Calculated properties

At the PBEsol level, Zr2CS in R3m, No. 160 shows a shear modulus (VRH average) of 126.4 GPa, a Hill-averaged Young's modulus of 307.5 GPa, a C11 of 325.5 GPa, a C12 of 90.65 GPa, a C13 of 113.0 GPa and a C33 of 342.7 GPa. According to EAM (force field), TiMo7 in Cmmm, No. 65 has a shear modulus (VRH average) of 111.6 GPa, a Hill-averaged Young's modulus of 288.8 GPa, a Poisson's ratio (Voigt–Reuss–Hill average) of 0.294, a longitudinal wave velocity of the polycrystalline aggregate of 6.364 km s⁻¹, a transverse acoustic velocity vT in polycrystalline form of 3.439 km s⁻¹ and a Debye temperature (elastic) of 455.2 K. At the MACE-MPA-0 (machine-learned potential) level, VCrNi8 in P4/m shows a shear modulus (VRH average) of 92.77 GPa, a Hill-averaged Young's modulus of 241.7 GPa, a highest Γ-point phonon frequency of the simulation cell of 246.9 cm⁻¹, a ΔE_mix vs. I4/m VNi4 and I4/m CrNi4 of -3.501 meV/atom, a Poisson's ratio (Voigt–Reuss–Hill average) of 0.303 and a longitudinal wave velocity of the polycrystalline aggregate of 6.200 km s⁻¹. At the PBEsol level, Ga2AlB2Sb5 in R3m, No. 160 shows a shear modulus (VRH average) of 37.02 GPa, a Hill-averaged Young's modulus of 93.08 GPa, a C11 of 111.1 GPa, a C12 of 37.48 GPa, a C13 of 33.21 GPa and a C33 of 148.1 GPa.